formula  space group  functional  volumetric mass density [g cm⁻³]  E_compound − E_competing phases [meV/atom]  energy of cohesion [eV atom⁻¹]  DOS at the Fermi level [per eV per atom]
CaY₃C₆  R3c, #161  DFT-r2SCAN  4.38  106  6.33  0.39